Q: What does r2SCAN + T-matrix and Boltzmann transport give for a lead atom occupying a zinc lattice site (PbZn) in B4 zinc oxide (direction-averaged, at a neutral defect density of 1e20 cm^-3) (remark: this method missed its lab check)?
A: The loss of lattice thermal conductivity (LTC) at 300 K is 48 % and the defect contribution to the thermal resistivity at 300 K is 19 m K/kW.

Q: What does r2SCAN give for a free-standing 1.21 nm thick (110) film of cubic rhodium (Rh) (Fm-3m) (9 atomic layers thick, top surface covered by an ordered hydrogen overlayer at 9.8 atoms nm⁻²) (remark: magnetic here, unlike the bulk, perhaps spuriously; functionals differ widely on its moments)?
A: The maximum atomic magnetic moment is 0.78 Bohr magnetons, the minimum atomic magnetic moment m_min (negative when opposite to the largest moment) is -0.23 Bohr magnetons and the sum of local magnetic moments per 10-atom cell is 0.71 Bohr magnetons.

Q: What does r2SCAN + T-matrix and Boltzmann transport give for a copper atom occupying a tin lattice site (CuSn) in cassiterite (tin dioxide) (charge state -1, 2 unpaired electrons, free-carrier scattering neglected, defect concentration 1 × 10²⁰ cm⁻³) (remark: this method missed its lab check on dopants that give free carriers; leaves out scattering by the defect's spin or reorientation)?
A: The average defect scattering rate of 1.5 THz phonons from mass contrast alone is 0.17 ns⁻¹, the average defect scattering rate of 2 THz phonons from mass contrast alone is 0.57 ns⁻¹, the average defect scattering rate of 3 THz phonons from mass contrast alone is 3.8 ns⁻¹, the average defect scattering rate of 4 THz phonons from mass contrast alone is 20 ns⁻¹, the average defect scattering rate of 6 THz phonons from mass contrast alone is 36 ns⁻¹ and the average defect scattering rate of 8 THz phonons from mass contrast alone is 30 ns⁻¹.

Q: What does DD-PBE0 give for fluorine substituting for oxygen in amorphous indium gallium zinc oxide (In:Ga:Zn = 3:1:2) (on the site of a host O formerly bound to In (2.08 Å), In (2.16 Å), In (2.20 Å) and In (2.28 Å)) (remark: a learned potential made the glass; not checked against measurements; one site in one model; one of its charges may have a lower form)?
A: The (+1/−1) CTL below the CBM is -0.38 eV.

Task: estimate the harmonic transition-state theory on rev-vdW-DF2 result for the step SiH₄* + Cl* → SiH₃* + HCl* on Mo(321) with a preadsorbed Cl coverage of 7.2 nm⁻² (A = 1.11 nm²) (remark: this method missed its lab check on clean surfaces' barriers; an adsorbed state may be short-lived; it may split as it lands; the barrier may be far too high, as the path may not begin at the reactant's lowest pose; the layer rearranges into a higher form than its reference, and a lower one may exist; the path's real top is probably higher; a lower path, on which other bonds change too, may exist; only an estimate, as no saddle converged).
Answer: log10 of the site-normalized forward rate constant in s⁻¹ at unit coverages, 200 °C -19.1, log10 of the site-normalized forward rate constant in s⁻¹ at unit coverages, 300 °C -13.5 and log10 of the site-normalized forward rate constant in s⁻¹ at unit coverages, 400 °C -9.5

Q: What does RPBE + transition-state theory with a kT/h prefactor give for a regular Si-Si bond near the interface of SiO2 on relaxed Si0.5Ge0.5(001) (0.7 Å into the Si0.5Ge0.5 from interface 2, total charge 0, reaction: Si-Si + H2O → Si-OH + H-Si) (remark: one path at one site in one model; not checked against measurements)?
A: The log10(k_forward [s⁻¹]), ZPE included, at 125 °C is -5.1, the log10(k_forward [s⁻¹]), ZPE included, at 400 °C is 2.5, the log10(k_rev/s⁻¹) with zero-point energy correction at 125 °C is -2.9 and the log10(k_rev/s⁻¹) with zero-point energy correction at 400 °C is 3.8.

Q: What does transition-state theory on ωB97M-V//r2SCAN+rVV10 give for the reaction C2H5* + H* → C2H6(g) (recombinative desorption) at two bonded surface atoms (Ga-C2H5 and As-H) on otherwise clean (110)-oriented GaAs surface (surface supercell of 1.35 nm²) (remark: r2SCAN+rVV10 missed its lab check on barriers; a higher saddle may lie on the way)?
A: The log k (base 10, s⁻¹), 400 °C is 0.3, the log k (base 10, s⁻¹), 550 °C is 2.6 and the log k (base 10, s⁻¹), 700 °C is 4.2.

Task: estimate the PBEsol ΔSCF on r2SCAN+rVV10 geometries result for a Ta atom (bonded to 5 F, and to O of the surface) of intact adsorbed TaF5 on (101) surface of α-cristobalite SiO₂ bearing 2.4 trimethylsiloxy and 2.4 OH groups per square nanometer (0.61 nm⁻² coverage) (remark: its lab check passed, but had no case like this; one of several forms of this termination; its calibration, in a metal, may not carry over; less sure, as electrons probably drifted into a level that the hole pulls down; less sure for a transition metal in a compound).
Answer: Ta 4f7/2 binding energy (referenced to the vacuum level of the adsorbate-free surface, calibrated to one measured line) 33.05 eV

Task: estimate the HSE06 on r2SCAN geometries result for an In atom (bonded to 5 O; to 6 O without the defect; 2.62 Å from the defect) at an O vacancy with two H 4.1 and 4.2 Å away (charge 0; as two H on metals; the missing O was bonded to 4 In; the metals nearest to the vacant site are In at 2.3 Å, In at 2.6 Å, In at 2.6 Å, In at 2.8 Å and Zn at 3.0 Å) in indium zinc oxide (amorphous, 1 In per 2 Zn) (remark: such values missed their lab check, which had only other elements; a learned potential made the glass).
Answer: ¹¹⁵In quadrupole coupling C_Q (eQV_zz/h) 374 MHz

Task: estimate the DD-PBE0 on HSE06 geometries result for rhodium at an interstitial site (Rhᵢ) in wurtzite gallium nitride (P6₃mc) (charge 0, spin 1/2, about C1 symmetry, nucleus: Ga with 4 N at 1.91 to 2.04 Å and 1 Rh at 2.50 Å, 2.5 Å from the atom with the most spin) (remark: the isotropic part lacks core polarization).
Answer: ⁶⁹Ga isotropic hyperfine coupling -42.5 MHz and ⁶⁹Ga anisotropic hyperfine parameter b (A∥ = a + 2b) 4.07 MHz

Q: What does HISS give for N on O's site in θ-Al2O3 (C2/m) (on the O site with 3 Al neighbours at a mean 1.83 Å, net spin 1 μB at charge +2 and 0 μB at charge +1, in a metastable form at charge +1) (remark: such values missed their lab check)?
A: The relaxation energy in charge state +2, from the equilibrium geometry of charge state +1 is 2.21 eV, the electron–phonon coupling strength (Huang–Rhys factor) in charge state +2, from the geometry of charge state +1 is 43, the effective mode energy in charge state +2, one-dimensional +2/+1 configuration coordinate is 46 meV, the relaxation energy in charge state +1, from the equilibrium geometry of charge state +2 is 1.86 eV, the electron–phonon coupling strength (Huang–Rhys factor) in charge state +1, from the geometry of charge state +2 is 39 and the effective mode energy in charge state +1, one-dimensional +2/+1 configuration coordinate is 42 meV.

Task: estimate the LC-ωPBE-D3(BJ)/SMD//B3LYP-D4 result for the aqueous cleavage of the Si-Si bond of SiH(OSiH3)(SiH3)-SiH3 (a cluster model of silicon's native oxide) by F⁻ with NH4⁺ (3 further explicit waters, etchant at 1 mol/L, its parts already together, associative path) (remark: this method missed its lab check; no saddle was found, so a constrained structure stands in for it).
Answer: relative Gibbs energy of TS1 (Si-F formation, 25 °C, separated reactants taken as zero) 42.6 kJ/mol and ΔG_TS2 (Si-Si breaking, T = 25 °C, relative to the free reactants) 91.1 kJ/mol

Task: estimate the r2SCAN ΔSCF on r2SCAN+rVV10 geometries result for an N atom (in C8H25HfN4; bonded to H, 2 C and Hf) of reacted Hf(NMe2)4 (turned into C8H26HfN4O (with H2O from the slab, on Ge and O)) on Ge(100)-(2×1) slab with one OH at the same end of every dimer in a row and one H at the opposite end (0.78 nm⁻² coverage) (remark: its lab check passed, but had no case like this; other products may be lower).
Answer: N 1s binding energy (referenced to the vacuum level of the adsorbate-free surface, calibrated to one measured line) 404.60 eV

Task: estimate the transition-state theory on r2SCAN+rVV10 result for the reaction Si-C + HCl → Si-Cl + H-C of one molecule with one Si-C bond in H-free amorphous silicon oxycarbide with 9 at.% C (Si₄₂C₁₀O₆₄ model) (for one 1.88 Å bond taken because it yields a low product, the attacked Si being bonded to 3 O and 1 C and the leaving C to 4 Si, with angles of 108°, 110° and 128° to that bond) (remark: not checked against measurements; the glass is a bond-switching model; other bonds change too; the highest of 2 saddles; no tunnelling or back reaction).
Answer: log10 of the frequency factor in s⁻¹ at 25 °C, zero-point term included 12.5, log10 rate coefficient (s⁻¹, molecule already at the bond, 400 °C) -12.6, lg r at 400 °C (reaction frequency r per bond in s⁻¹, gas uptake equilibrated at 1 bar) -15.9, log10 of the frequency factor in s⁻¹ at 400 °C, zero-point term included 11.8, log10 rate coefficient (s⁻¹, molecule already at the bond, 900 °C) -2.4 and lg r at 900 °C (reaction frequency r per bond in s⁻¹, gas uptake equilibrated at 1 bar) -6.7

Task: estimate the PBE0-D3(BJ) on r2SCAN+rVV10 geometries result for one H2O molecule in amorphous La2Si2O7 (at one cell's bottleneck, in a ring of 2 La, 4 Si and 6 O atoms, centred 1.7 Å from the nearest atom of the undisturbed glass, closest contact H to O 1.52 Å) (remark: not checked against measurements; a learned potential made the glass; for the intact gas, which may also react with the glass; a lower path may be missing; the energy may include a settling of the glass; a lower site may be missing).
Answer: diffusion energy barrier ΔE_diff (top of the easiest pathway through the glass, with the lowest-energy site as zero) 1.92 eV

Task: estimate the RPBE//rev-vdW-DF2 result for the reaction Al(CH3CH(CH2)CH3)2(Cp)* → Al(CH3CH(CH2)CH3)2* + (Cp)* on Al/Cu-terminated θ-CuAl2(101) (remark: only an estimate, as no saddle converged).
Answer: apparent activation energy relative to the gas-phase reactant 0.63 eV

Q: What does r2SCAN+rVV10//rev-vdW-DF2 give for the reaction Al(Cp)* → Al* + (Cp)* on Al-terminated NiAl(100) (remark: the same calculation in rev-vdW-DF2 missed its lab check; the barrier may be far too high, as the path may not begin at the reactant's lowest pose)?
A: The apparent activation energy relative to the gas-phase reactant is -2.19 eV.

Q: What does PW6B95-D3(BJ)//ωB97X-D3(BJ) give for the gas-phase abstraction GeH4 + NH2 → GeH3 + NH3 (remark: the same calculation in ωB97M-V missed its lab check on activation energies)?
A: The enthalpy of activation at 298 K (doublet pathway, from separated reactants) is 2.2 kJ/mol.

Q: What does r2SCAN ΔSCF on HSE06 geometries give for an O atom (bonded to 1 H at 0.97 Å and 2 Hf at 2.18 to 2.25 Å; bonded to the added H; 1.1 Å into the amorphous HfO2 from the interface) at an O vacancy with added 2 H (charge +4; 0.3 Å into the amorphous In3GaZn2O8 from the interface) in a stack of a-HfO₂/a-In₃GaZn₂O₈ stack (remark: atoms' shifts narrowly missed their lab check; one small model of the interface; includes a wider rearrangement of the stack; the passivant doesn't stay bonded at the defect)?
A: The ΔBE (O 1s, same atom, with defect minus without) is 2.70 eV.

Q: What does PW6B95-D3(BJ)//ωB97X-D3(BJ) give for the gas-phase abstraction by OH from Co(tmeda)Cl₂, giving Co(CH₃N(CH₂)CH₂CH₂N(CH₃)CH₃)Cl₂ and H₂O (tmeda: tetramethylethylenediamine) (remark: the same calculation in ωB97M-V missed its lab check on activation energies; spin-contaminated; a far lower saddle may exist)?
A: The Δ‡H at 298 K (triplet PES, referenced to separated reactants) is -56.3 kJ/mol.

Task: estimate the DD-RSH-CAM result for manganese at an interstitial site (Mnᵢ) in monoclinic boron carbide (B₄C) (Cm) (remark: a lower state may be missing; this method missed its lab check on levels).
Answer: emission bandwidth at 300 K for electron capture by a center of charge +2 0.38 eV

Q: What does r2SCAN+rVV10//rev-vdW-DF2 give for the reaction Ni(iPr-dad)2* → Ni(iPr-dad)* + iPr-dad* on Ni/Si-terminated NiSi(111) precovered with 3.9 Cl per nm² (1.54 nm² cell, iPr-dad: 1,4-diisopropyl-1,4-diazabutadiene) (remark: the same calculation in rev-vdW-DF2 missed its lab check on clean surfaces' barriers; the search may have missed a lower arrangement of the layer)?
A: The apparent activation energy relative to the gas-phase reactant is 0.07 eV.

Task: estimate the rev-vdW-DF2 result for the band of the antisymmetric B-H stretch of BH2 bonded to two Ge (one mode per cell) at the reacting site after the step B2H6(g) → BH3* + BH3(g) (at two bonded surface atoms (bare Ge and bare Ge)) on otherwise hydrogen-terminated Si(110) surface (simulation cell of 1.3 nm²) (remark: the product may have lower forms).
Answer: mean bond length ⟨r⟩ of the stretching bonds 1.200 angstrom

Task: estimate the HSE06-D3(BJ) on r2SCAN+rVV10 geometries result for a bilayer of GaSe-type In2SSe (S-In-In-Se from the bottom) sliding from AbbA BccB to AbbA CaaC stacking (site order: bottom to top, uppercase = anion) (remark: not checked against measurements).
Answer: change in the vacuum-to-vacuum electric potential difference, top minus bottom -26.1 mV and switchable 2D polarisation (half the magnitude of the change in vertical dipole per unit area) 0.115 pC/m